Relaxed structures from a DFT study of an adlayer of Me-amd on Al-terminated Ni2Al3(10-11)

They can include metastable forms and reference structures, such as a clean host or a free molecule. Learned potentials proposed many of the starting structures, and made any amorphous part.

A slab (Al96C32H72N16Ni48), relaxed in rev-vdW-DF2 with the first 80 atoms held:
264
Lattice="14.4624 0 0 -5.5086 13.3723 0 0 0 27.5" pbc="T T F"
Al 3.022 0.398 6
Al 11.372 2.069 6
Al 5.26 3.741 6
Al -0.852 5.412 6
Al 7.498 7.084 6
Al 1.386 8.755 6
Al 9.737 10.427 6
Al 3.625 12.099 6
Al 5.679 1.039 6.108
Al 8.526 1.554 6.054
Al -0.432 2.711 6.108
Al 2.414 3.226 6.054
Al 7.918 4.382 6.108
Al 10.764 4.897 6.054
Al 1.806 6.054 6.108
Al 4.652 6.569 6.054
Al 10.156 7.725 6.108
Al -1.46 8.24 6.054
Al 4.044 9.397 6.108
Al 6.891 9.912 6.054
Al -2.068 11.068 6.108
Al 0.779 11.583 6.054
Al 6.283 12.74 6.108
Al -5.333 13.255 6.054
Ni 1.365 1.507 7.418
Ni 9.716 3.178 7.418
Ni 3.604 4.85 7.418
Ni -2.508 6.521 7.418
Ni 5.842 8.193 7.418
Ni -0.27 9.864 7.418
Ni 8.081 11.536 7.418
Ni 1.969 13.207 7.418
Ni 10.133 0.478 7.528
Ni 4.022 2.149 7.528
Ni 12.372 3.821 7.528
Ni 6.26 5.492 7.528
Ni 0.148 7.164 7.528
Ni 8.498 8.835 7.528
Ni 2.386 10.507 7.528
Ni -3.725 12.178 7.528
Al 5.819 0.945 8.839
Al -0.292 2.617 8.839
Al 8.058 4.288 8.839
Al 1.946 5.96 8.839
Al 10.296 7.631 8.839
Al 4.184 9.303 8.839
Al -1.928 10.974 8.839
Al 6.423 12.646 8.839
Al 2.973 0.43 8.892
Al 8.477 1.587 8.946
Al 11.324 2.102 8.892
Al 2.365 3.258 8.946
Al 5.212 3.773 8.892
Al 10.716 4.929 8.946
Al -0.9 5.445 8.892
Al 4.604 6.601 8.946
Al 7.45 7.116 8.892
Al -1.508 8.273 8.946
Al 1.338 8.788 8.892
Al 6.843 9.944 8.946
Al 9.689 10.459 8.892
Al 0.73 11.616 8.946
Al 3.577 12.131 8.892
Al -5.381 13.287 8.946
Ni 10.275 0.383 10.257
Ni 4.163 2.054 10.257
Ni 12.514 3.726 10.257
Ni 6.402 5.397 10.257
Ni 0.29 7.069 10.257
Ni 8.64 8.74 10.257
Ni 2.529 10.412 10.257
Ni -3.583 12.083 10.257
Ni 12.932 1.025 10.366
Ni 6.82 2.696 10.366
Ni 0.708 4.368 10.366
Ni 9.058 6.04 10.366
Ni 2.946 7.711 10.366
Ni -3.166 9.383 10.366
Ni 5.185 11.054 10.366
Ni -0.927 12.726 10.366
Al 2.904 0.488 11.687
Al 5.751 0.953 11.746
Al 8.59 1.481 11.702
Al 11.236 2.146 11.679
Al -0.323 2.672 11.74
Al 2.514 3.191 11.714
Al 5.138 3.837 11.681
Al 10.836 4.819 11.713
Al -0.98 5.48 11.695
Al 4.742 6.534 11.7
Al 7.381 7.179 11.681
Al 10.227 7.636 11.748
Al -1.396 8.165 11.701
Al 1.25 8.833 11.677
Al 4.156 9.358 11.736
Al 6.995 9.881 11.711
Al 9.623 10.521 11.695
Al 0.852 11.508 11.712
Al 3.497 12.169 11.69
Al -5.241 13.219 11.705
Al 7.975 4.311 11.766
Al 1.892 6.031 11.767
Al -2.004 10.993 11.752
Al 6.373 12.718 11.767
Ni 13.151 0.973 13.209
Ni 6.942 2.518 13.204
Ni 0.926 4.31 13.2
Ni 9.204 5.855 13.209
Ni 3.156 7.666 13.2
Ni -3.047 9.204 13.193
Ni 5.398 10.998 13.19
Ni -0.79 12.545 13.21
Ni 1.286 1.615 13.269
Ni 9.558 3.226 13.293
Ni 3.495 4.98 13.296
Ni -2.638 6.549 13.281
Ni 5.768 8.301 13.265
Ni -0.424 9.917 13.276
Ni 7.982 11.666 13.298
Ni 1.84 13.235 13.271
Al 1.405 8.867 14.248
Al 3.006 0.386 14.267
Al 11.39 2.166 14.251
Al 5.165 3.677 14.254
Al -0.804 5.478 14.279
Al 7.464 7.023 14.258
Al 9.636 10.344 14.28
Al 3.663 12.151 14.272
Al 5.639 0.94 14.582
Al 8.678 1.386 14.615
Al -0.367 2.798 14.562
Al 4.868 6.491 14.608
Al 10.106 7.619 14.599
Al -1.31 8.091 14.607
Al 4.109 9.482 14.561
Al -2.169 10.933 14.615
Al -5.093 13.159 14.635
Al 2.532 3.188 14.695
Al 7.827 4.227 14.664
Al 10.868 4.787 14.695
Al 1.916 6.205 14.676
Al 6.994 9.88 14.675
Al 0.868 11.486 14.698
Al 6.394 12.878 14.67
N 5.399 0.607 16.52
N -0.152 3.169 16.492
N 9.799 7.248 16.542
N -1.733 8.102 16.546
H 8.581 8.88 16.469
N 4.319 9.858 16.494
N -2.413 10.322 16.531
N 12.4 0.034 16.584
N 0.262 0.163 16.586
N 8.3 1.37 16.567
H 5.072 2.642 16.608
H 12.308 2.673 16.592
N 2.123 3.634 16.631
N 7.54 3.566 16.583
N 10.34 4.982 16.641
H 6.252 5.149 16.645
N 2.434 6.75 16.59
N 4.756 6.861 16.553
H 2.321 9.361 16.59
N 6.592 10.334 16.614
N 0.311 11.692 16.641
H 10.449 0.622 16.662
H 2.225 0.829 16.695
H -1.111 6.124 16.733
H 6.812 7.192 16.668
H 0.491 7.367 16.67
H -2.684 12.337 16.744
H 3.289 12.725 16.709
H 10.313 2.917 16.927
H 4.08 4.293 16.919
H 0.395 9.627 16.902
H 8.576 10.899 16.916
C 13.557 0.177 17.229
C 4.884 1.758 17.223
C 7.848 2.438 17.225
C 13.045 3.227 17.181
C 0.909 3.578 17.188
H 12.686 4.263 17.245
C 9.967 6.123 17.234
C 3.603 6.889 17.219
C 9.141 8.331 17.232
C -2.226 9.17 17.175
C 3.057 9.897 17.194
C 5.383 10.263 17.184
C -0.067 12.842 17.214
C 5.928 7.256 17.317
H 2.699 10.929 17.292
C -2.9 11.43 17.313
C 8.397 0.15 17.352
C 11.223 0.317 17.369
C 1.386 0.634 17.377
H 3.797 1.681 17.351
C 6.849 4.57 17.355
C -1.581 6.902 17.351
C 1.26 7.045 17.377
C 10.303 3.832 17.529
C 3.194 4.059 17.519
C 0.303 10.528 17.516
C 7.674 10.707 17.51
H -3.994 11.391 17.452
H -2.539 6.506 17.688
H 5.856 8.288 17.664
H 9.833 9.043 17.701
H 1.912 13.194 17.712
H 1.156 1.573 17.882
H 7.54 5.258 17.861
H 0.887 6.172 17.927
H 5.357 12.813 17.925
H 8.419 7.986 17.987
H 11.357 1.148 18.082
H 9.397 3.845 18.13
H 6.15 4.159 18.102
H 2.92 4.959 18.06
H 1.401 7.87 18.094
H -0.629 10.452 18.068
H 7.442 11.616 18.056
H 9.05 0.244 18.231
H 5.332 1.926 18.213
H 13.063 2.8 18.194
H 11.138 3.798 18.248
H 6.108 6.629 18.203
H -0.958 7.064 18.245
H 3.081 9.439 18.193
H -3.798 13.306 18.162
H 3.45 3.302 18.279
H 7.886 9.933 18.267
H 1.108 10.547 18.27
H -2.425 11.522 18.3
C 7.783 2.352 18.745
C 0.696 3.918 18.661
C 3.67 7.001 18.738
C -2.493 9.059 18.671
C 5.192 10.576 18.665
C -0.411 12.913 18.698
C 13.59 0.286 18.752
H -0.177 4.57 18.798
C 9.801 6.139 18.755
H 4.288 11.175 18.835
H 4.138 0.051 18.859
H -2.925 8.089 18.923
H 13.816 1.299 19.109
H 7.064 1.604 19.099
H 8.766 2.028 19.122
H 1.556 4.397 19.13
H 8.854 5.692 19.095
H 4.359 6.231 19.118
H 4.074 7.963 19.076
H -3.161 9.836 19.053
H 6.036 11.101 19.113
H 8.878 13.007 19.142
H 5.859 0.127 19.235
H 0.495 3.001 19.238
H 7.541 3.305 19.222
H 10.605 5.556 19.227
H 2.702 6.852 19.224
H 9.836 7.153 19.159
H -1.543 9.126 19.23
H 5.066 9.641 19.235
H -0.455 11.938 19.185
H 7.139 13.353 19.217

A slab (Al96C32H72N16Ni48), relaxed in rev-vdW-DF2 with the first 80 atoms held:
264
Lattice="14.4624 0 0 -5.5086 13.3723 0 0 0 27.5" pbc="T T F"
Al 3.022 0.398 6
Al 11.372 2.069 6
Al 5.26 3.741 6
Al -0.852 5.412 6
Al 7.498 7.084 6
Al 1.386 8.755 6
Al 9.737 10.427 6
Al 3.625 12.099 6
Al 5.679 1.039 6.108
Al 8.526 1.554 6.054
Al -0.432 2.711 6.108
Al 2.414 3.226 6.054
Al 7.918 4.382 6.108
Al 10.764 4.897 6.054
Al 1.806 6.054 6.108
Al 4.652 6.569 6.054
Al 10.156 7.725 6.108
Al -1.46 8.24 6.054
Al 4.044 9.397 6.108
Al 6.891 9.912 6.054
Al -2.068 11.068 6.108
Al 0.779 11.583 6.054
Al 6.283 12.74 6.108
Al -5.333 13.255 6.054
Ni 1.365 1.507 7.418
Ni 9.716 3.178 7.418
Ni 3.604 4.85 7.418
Ni -2.508 6.521 7.418
Ni 5.842 8.193 7.418
Ni -0.27 9.864 7.418
Ni 8.081 11.536 7.418
Ni 1.969 13.207 7.418
Ni 10.133 0.478 7.528
Ni 4.022 2.149 7.528
Ni 12.372 3.821 7.528
Ni 6.26 5.492 7.528
Ni 0.148 7.164 7.528
Ni 8.498 8.835 7.528
Ni 2.386 10.507 7.528
Ni -3.725 12.178 7.528
Al 5.819 0.945 8.839
Al -0.292 2.617 8.839
Al 8.058 4.288 8.839
Al 1.946 5.96 8.839
Al 10.296 7.631 8.839
Al 4.184 9.303 8.839
Al -1.928 10.974 8.839
Al 6.423 12.646 8.839
Al 2.973 0.43 8.892
Al 8.477 1.587 8.946
Al 11.324 2.102 8.892
Al 2.365 3.258 8.946
Al 5.212 3.773 8.892
Al 10.716 4.929 8.946
Al -0.9 5.445 8.892
Al 4.604 6.601 8.946
Al 7.45 7.116 8.892
Al -1.508 8.273 8.946
Al 1.338 8.788 8.892
Al 6.843 9.944 8.946
Al 9.689 10.459 8.892
Al 0.73 11.616 8.946
Al 3.577 12.131 8.892
Al -5.381 13.287 8.946
Ni 10.275 0.383 10.257
Ni 4.163 2.054 10.257
Ni 12.514 3.726 10.257
Ni 6.402 5.397 10.257
Ni 0.29 7.069 10.257
Ni 8.64 8.74 10.257
Ni 2.529 10.412 10.257
Ni -3.583 12.083 10.257
Ni 12.932 1.025 10.366
Ni 6.82 2.696 10.366
Ni 0.708 4.368 10.366
Ni 9.058 6.04 10.366
Ni 2.946 7.711 10.366
Ni -3.166 9.383 10.366
Ni 5.185 11.054 10.366
Ni -0.927 12.726 10.366
Al 2.905 0.488 11.688
Al 5.75 0.957 11.747
Al 8.592 1.483 11.71
Al 11.238 2.142 11.689
Al -0.327 2.678 11.741
Al 2.511 3.188 11.713
Al 5.137 3.837 11.679
Al 10.832 4.816 11.716
Al -0.983 5.486 11.686
Al 4.747 6.536 11.703
Al 7.388 7.175 11.695
Al 10.233 7.638 11.736
Al -1.39 8.168 11.707
Al 1.255 8.83 11.687
Al 4.152 9.363 11.742
Al 6.99 9.873 11.71
Al 9.618 10.52 11.684
Al 0.849 11.507 11.714
Al 3.495 12.174 11.684
Al 6.379 12.709 11.749
Al -5.239 13.22 11.706
Al 7.971 4.307 11.769
Al 1.9 6.025 11.752
Al -2.005 10.992 11.753
Ni 13.145 0.981 13.2
Ni 6.948 2.513 13.218
Ni 0.924 4.318 13.207
Ni 9.19 5.861 13.197
Ni 3.157 7.666 13.198
Ni -3.041 9.205 13.201
Ni 5.405 10.997 13.205
Ni -0.797 12.546 13.211
Ni 1.278 1.619 13.271
Ni 9.553 3.225 13.304
Ni 3.5 4.969 13.278
Ni -2.644 6.562 13.27
Ni 5.765 8.298 13.269
Ni -0.419 9.91 13.281
Ni 7.981 11.657 13.275
Ni 1.834 13.243 13.272
Al 2.98 0.371 14.269
Al 11.395 2.177 14.268
Al 5.164 3.673 14.252
Al -0.836 5.474 14.266
Al 7.44 7.006 14.28
Al 1.407 8.857 14.268
Al 9.656 10.384 14.264
Al 3.633 12.131 14.261
Al 5.627 0.934 14.583
Al -0.363 2.806 14.571
Al 1.895 6.185 14.614
Al 4.835 6.493 14.625
Al 10.084 7.635 14.556
Al -1.315 8.094 14.649
Al 4.126 9.478 14.575
Al -2.152 10.939 14.612
Al 6.368 12.868 14.6
Al -5.138 13.177 14.645
Al 8.691 1.38 14.652
Al 2.537 3.179 14.693
Al 7.822 4.234 14.674
Al 10.849 4.805 14.686
Al 7.027 9.855 14.685
Al 0.869 11.481 14.691
N 5.379 0.573 16.514
N -0.126 3.187 16.503
N 2.325 6.62 16.532
N 9.809 7.273 16.484
N 4.365 9.845 16.509
N -2.386 10.394 16.531
N 6.787 13.296 16.513
N 0.133 0.218 16.59
N 8.283 1.405 16.608
H 5.065 2.607 16.619
N 2.153 3.607 16.637
N 7.505 3.602 16.591
N 10.284 5.005 16.623
N 4.632 6.884 16.57
N -1.787 8.153 16.594
N 6.641 10.29 16.632
N 0.339 11.673 16.641
H 2.133 0.735 16.745
H 12.391 2.509 16.722
H 6.16 5.138 16.656
H -1.484 6.108 16.743
H 2.419 9.165 16.726
H 9.682 9.328 16.68
H 2.879 12.709 16.741
H 4.828 12.729 16.725
H 0.371 6.046 16.782
H 6.693 7.101 16.772
H -2.588 12.423 16.762
H 10.484 2.953 16.904
H 4.107 4.28 16.878
H 0.485 9.614 16.888
H 8.593 10.97 16.869
H 12.597 4.231 17.003
H 8.187 8.47 17.038
H 2.628 10.883 17.023
C 13.401 0.243 17.185
C 4.836 1.715 17.208
C 7.821 2.483 17.243
C 13.061 3.251 17.173
C 0.942 3.562 17.204
C 9.847 6.14 17.181
C 3.448 6.921 17.185
C 9.277 8.43 17.16
C -2.262 9.245 17.196
C 3.09 9.902 17.182
C 5.433 10.226 17.206
C -0.069 12.811 17.211
H 10.665 0.978 17.337
H 3.742 1.648 17.273
C 1.106 6.667 17.3
H 0.69 7.688 17.339
H -3.989 11.511 17.324
C -2.887 11.513 17.288
C 5.563 13.327 17.27
C 8.276 0.196 17.415
C 1.262 0.63 17.404
C 6.761 4.566 17.367
C -1.74 6.946 17.402
C 5.79 7.224 17.384
C 10.33 3.854 17.509
C 3.24 4.041 17.502
C 0.355 10.506 17.511
C 7.725 10.736 17.495
H 5.775 8.262 17.719
H -2.706 6.701 17.842
H 7.332 0.076 17.942
H 1.11 1.604 17.863
H 7.41 5.259 17.913
H 9.396 3.728 18.043
H 2.981 4.943 18.046
H -0.583 10.39 18.044
H 7.462 11.643 18.028
H 6.063 4.107 18.087
H 9.061 0.161 18.184
H 5.232 1.862 18.222
H -1.012 7.003 18.227
H 9.519 8.475 18.227
H -4.015 13.297 18.219
H 13.105 3.061 18.251
H 3.519 3.289 18.257
H 11.121 3.93 18.275
H 1.21 6.295 18.327
H 5.882 6.585 18.278
H 3.136 9.703 18.258
H 8.007 9.993 18.26
H 1.149 10.547 18.275
H -2.505 11.566 18.316
H 5.66 12.923 18.286
C 13.298 0.568 18.671
C 0.755 3.879 18.688
C 9.445 6.189 18.654
C 3.394 7.245 18.672
C -2.599 9.201 18.682
C 5.255 10.529 18.693
C -0.428 12.872 18.693
H 4.122 0.01 18.849
C 7.737 2.429 18.768
H -0.048 4.611 18.841
H 8.506 6.74 18.796
H 12.389 1.129 18.91
H -3.438 9.855 18.938
H 4.433 11.236 18.863
H -0.309 1.142 19.028
H 2.464 7.745 18.959
H 4.226 7.88 18.975
H -2.842 8.192 19.018
H 6.87 1.866 19.139
H 9.33 5.202 19.105
H 5.838 0.076 19.248
H 8.63 1.921 19.161
H 0.465 2.974 19.244
H 7.689 3.426 19.218
H 1.659 4.26 19.163
H 10.211 6.716 19.246
H 5.003 9.611 19.245
H 6.153 10.935 19.16
H -0.482 11.891 19.167
H 3.475 6.322 19.273
H -1.733 9.526 19.285
H 7.769 13.014 19.271

A slab (Al96C32H72N16Ni48), relaxed in rev-vdW-DF2 with the first 80 atoms held:
264
Lattice="14.4624 0 0 -5.5086 13.3723 0 0 0 27.5" pbc="T T F"
Al 3.022 0.398 6
Al 11.372 2.069 6
Al 5.26 3.741 6
Al -0.852 5.412 6
Al 7.498 7.084 6
Al 1.386 8.755 6
Al 9.737 10.427 6
Al 3.625 12.099 6
Al 5.679 1.039 6.108
Al 8.526 1.554 6.054
Al -0.432 2.711 6.108
Al 2.414 3.226 6.054
Al 7.918 4.382 6.108
Al 10.764 4.897 6.054
Al 1.806 6.054 6.108
Al 4.652 6.569 6.054
Al 10.156 7.725 6.108
Al -1.46 8.24 6.054
Al 4.044 9.397 6.108
Al 6.891 9.912 6.054
Al -2.068 11.068 6.108
Al 0.779 11.583 6.054
Al 6.283 12.74 6.108
Al -5.333 13.255 6.054
Ni 1.365 1.507 7.418
Ni 9.716 3.178 7.418
Ni 3.604 4.85 7.418
Ni -2.508 6.521 7.418
Ni 5.842 8.193 7.418
Ni -0.27 9.864 7.418
Ni 8.081 11.536 7.418
Ni 1.969 13.207 7.418
Ni 10.133 0.478 7.528
Ni 4.022 2.149 7.528
Ni 12.372 3.821 7.528
Ni 6.26 5.492 7.528
Ni 0.148 7.164 7.528
Ni 8.498 8.835 7.528
Ni 2.386 10.507 7.528
Ni -3.725 12.178 7.528
Al 5.819 0.945 8.839
Al -0.292 2.617 8.839
Al 8.058 4.288 8.839
Al 1.946 5.96 8.839
Al 10.296 7.631 8.839
Al 4.184 9.303 8.839
Al -1.928 10.974 8.839
Al 6.423 12.646 8.839
Al 2.973 0.43 8.892
Al 8.477 1.587 8.946
Al 11.324 2.102 8.892
Al 2.365 3.258 8.946
Al 5.212 3.773 8.892
Al 10.716 4.929 8.946
Al -0.9 5.445 8.892
Al 4.604 6.601 8.946
Al 7.45 7.116 8.892
Al -1.508 8.273 8.946
Al 1.338 8.788 8.892
Al 6.843 9.944 8.946
Al 9.689 10.459 8.892
Al 0.73 11.616 8.946
Al 3.577 12.131 8.892
Al -5.381 13.287 8.946
Ni 10.275 0.383 10.257
Ni 4.163 2.054 10.257
Ni 12.514 3.726 10.257
Ni 6.402 5.397 10.257
Ni 0.29 7.069 10.257
Ni 8.64 8.74 10.257
Ni 2.529 10.412 10.257
Ni -3.583 12.083 10.257
Ni 12.932 1.025 10.366
Ni 6.82 2.696 10.366
Ni 0.708 4.368 10.366
Ni 9.058 6.04 10.366
Ni 2.946 7.711 10.366
Ni -3.166 9.383 10.366
Ni 5.185 11.054 10.366
Ni -0.927 12.726 10.366
Al 8.609 1.512 11.607
Al 2.494 3.177 11.598
Al 10.843 4.861 11.609
Al 4.731 6.524 11.591
Al -1.383 8.194 11.629
Al 6.973 9.877 11.609
Al 0.859 11.543 11.597
Al -5.252 13.208 11.61
Al 5.805 0.954 11.703
Al -0.306 2.624 11.702
Al 8.041 4.302 11.711
Al 1.924 5.967 11.695
Al 10.264 7.653 11.735
Al 4.174 9.316 11.702
Al -1.949 10.978 11.711
Al 6.397 12.659 11.711
Al 2.945 0.452 11.794
Al 11.299 2.127 11.795
Al 5.189 3.792 11.798
Al -0.935 5.476 11.803
Al 7.413 7.148 11.773
Al 1.306 8.812 11.78
Al 9.664 10.483 11.821
Al 3.548 12.156 11.807
Ni 13.083 0.909 13.209
Ni 1.318 1.567 13.202
Ni 6.983 2.575 13.212
Ni 9.681 3.24 13.195
Ni 0.878 4.247 13.197
Ni 3.55 4.895 13.174
Ni 9.226 5.93 13.221
Ni 3.098 7.597 13.182
Ni 5.795 8.263 13.201
Ni -3.03 9.26 13.249
Ni -0.307 9.916 13.184
Ni 5.351 10.937 13.227
Ni 8.019 11.605 13.207
Ni -0.762 12.601 13.203
Ni 1.91 13.28 13.211
Ni -2.576 6.602 13.255
Al 2.853 2.973 14.235
Al 4.967 6.369 14.225
Al 1.188 11.347 14.228
Al 8.915 1.339 14.255
Al 11.168 4.671 14.255
Al -1.134 8.072 14.315
Al 7.329 9.675 14.255
Al -4.988 13.053 14.264
Al 5.629 1.04 14.463
Al -0.44 2.705 14.453
Al 7.971 4.331 14.476
Al 1.843 6.011 14.453
Al 4.027 9.375 14.462
Al -2.006 11.012 14.48
Al 6.272 12.728 14.487
Al 7.466 7.031 14.591
Al 10.107 7.707 14.575
Al 1.413 8.714 14.638
Al 3.031 0.343 14.664
Al 11.417 2.07 14.682
Al 5.353 3.774 14.683
Al -0.779 5.444 14.655
Al 9.836 10.454 14.745
Al 3.662 12.103 14.702
N 5.629 0.873 16.413
H 7.485 1.822 16.433
N -0.39 2.498 16.378
H 1.408 3.544 16.439
N 8.049 4.16 16.401
N 1.897 5.812 16.376
N 4.055 9.213 16.404
H 0.19 10.325 16.439
N -1.855 10.786 16.395
N 6.294 12.591 16.441
H 7.548 0.081 16.524
H 13.657 0.178 16.518
H 1.583 1.816 16.5
H 3.9 5.234 16.486
H 9.693 5.421 16.468
H 3.616 6.959 16.543
N 9.878 7.558 16.545
H 6.088 8.719 16.453
H 5.75 10.421 16.486
H 8.214 11.8 16.509
H -0.186 12.032 16.467
H 10.102 3.729 16.571
N -0.356 5.422 16.648
N 7.597 7.11 16.605
H -2.495 7.536 16.641
N 3.379 0.396 16.685
N 11.815 2.116 16.704
N 5.791 3.735 16.712
N 1.797 8.759 16.658
N 4.034 12.179 16.733
H 5.581 6.656 16.793
N -4.111 10.435 16.782
C 6.992 0.949 16.886
C 0.964 2.636 16.869
C 9.372 4.471 16.908
C 3.229 5.996 16.896
C 5.403 9.459 16.875
C -0.509 11.058 16.855
C 7.657 12.65 16.917
H 12.087 5.134 16.993
H -0.207 8.285 17.024
H 9.794 1.775 17.115
H 3.792 3.296 17.144
H -4.1 13.187 17.059
C 4.6 0.58 17.209
C 13.06 2.201 17.194
C 7.034 3.846 17.208
C 0.871 5.508 17.169
C 8.753 7.311 17.235
C 3.017 8.927 17.195
C -2.852 10.527 17.239
H 2.116 11.458 17.152
C 5.262 12.344 17.248
C 11.1 7.523 17.32
H 8.369 9.974 17.27
C 6.455 6.769 17.442
C 2.314 0.067 17.629
C -1.448 5.197 17.573
C 0.721 8.454 17.594
C 10.74 1.897 17.664
C 4.732 3.491 17.682
C 3.002 11.813 17.697
C 9.314 10.213 17.779
H 11.147 6.609 17.918
H -0.392 11.065 17.945
H 7.107 1.019 17.974
H 1.042 2.693 17.961
H 9.433 4.562 18.002
H 6.59 5.822 17.97
H 3.298 5.979 17.99
H -3.269 8.363 18.011
H 5.522 9.458 17.966
H 7.767 12.65 18.007
H -1.366 4.259 18.13
H 6.228 7.531 18.203
H 0.912 7.553 18.18
H 2.08 0.9 18.313
H 10.876 0.996 18.263
H 4.924 2.625 18.317
H -1.53 6.012 18.312
H 0.545 9.269 18.316
H -2.956 12.579 18.256
H 2.699 12.654 18.345
H 10.634 2.739 18.371
H 4.584 4.351 18.36
H 9.54 9.379 18.45
H 3.332 11.013 18.364
H 9.152 11.1 18.42
C 1.127 5.202 18.64
C 4.775 0.413 18.709
H -0.253 1.225 18.747
C 13.354 1.907 18.66
C 7.319 3.575 18.679
H 2.016 4.567 18.749
C 3.176 8.732 18.691
C -2.504 10.323 18.715
C 5.451 12.187 18.75
H 8.288 3.075 18.797
C 8.758 7.204 18.75
H -1.747 9.533 18.82
H 2.947 7.694 18.965
H 4.188 8.945 19.048
H 5.45 11.124 19.034
H -0.804 12.726 18.991
H 5.741 0.771 19.074
H 6.555 2.939 19.133
H 0.283 4.678 19.096
H 8.462 6.194 19.065
H 6.391 12.613 19.109
H 12.501 1.446 19.166
H -0.853 2.812 19.233
H 1.301 6.106 19.245
H 9.727 7.42 19.206
H 8.017 7.893 19.183
H -2.075 11.225 19.169
H 3.986 0.942 19.261
H 7.347 4.499 19.28
H 2.475 9.364 19.254
H -3.369 10.052 19.326
H 4.634 12.666 19.305
